With r2SCAN, we obtain for Ba5(BO3)3Cl in C2221 a splitting of the top two valence bands of 0.00 eV. Calculations on triclinic C28H28N4O2S2 in P-1, No. 2 with r2SCAN+rVV10 yield a splitting of the top two valence bands of 0.01 eV. Calculations on tetragonal Rb5AuO2Te in P4/mmm, No. 123 with r2SCAN+rVV10 yield a splitting of the top two valence bands of 0.00 eV. With r2SCAN, we obtain for rhombohedral LaCu3S3 in R-3, No. 148 a splitting of the top two valence bands of 0.00 eV. Calculations on NaP in P212121 with r2SCAN yield a splitting of the top two valence bands of 0.37 eV. With r2SCAN+rVV10, we obtain for rhombohedral ordered Hf0.75Ti0.25S2 in R-3m, No. 166 a splitting of the top two valence bands of 0.00 eV. Calculations on triclinic RbS3 in P-1, No. 2 with r2SCAN+rVV10 yield a splitting of the top two valence bands of 0.67 eV. Calculations on orthorhombic Ca3PbS4 in Pmmm, No. 47 with r2SCAN yield a splitting of the top two valence bands of 1.32 eV. Calculations on TlBiGeS3 in P21/m with r2SCAN+rVV10 yield a splitting of the top two valence bands of 0.49 eV. With r2SCAN+rVV10, we obtain for orthorhombic lithium tetraiodozincate in Pnma, No. 62 a splitting of the top two valence bands of 0.00 eV. With r2SCAN+rVV10, we obtain for monoclinic C7H2N4O4 in P21/c, No. 14 a splitting of the top two valence bands of 0.00 eV. Calculations on BiMg2ScO6 in R3 with r2SCAN yield a splitting of the top two valence bands of 0.00 eV. Calculations on Ca3NBr3 in P21/m with r2SCAN+rVV10 yield a splitting of the top two valence bands of 0.00 eV. Calculations on orthorhombic mercury(II) sulfide in Pmn21, No. 31 with r2SCAN+rVV10 yield a splitting of the top two valence bands of 0.00 eV. Calculations on monoclinic Rb3PrAc2S6 in C2/m, No. 12 with r2SCAN+rVV10 yield a splitting of the top two valence bands of 0.00 eV. With r2SCAN, we obtain for SiB3 in Imma a splitting of the top two valence bands of 0.08 eV.